DFT results

DyAlB4 [Cmmm], (131) surface / r2SCAN / surface energy: 2.05 J/m2
WRu₃ (10-10) [P-6m2, #187] / r2SCAN / surface energy: 2.87 J/m2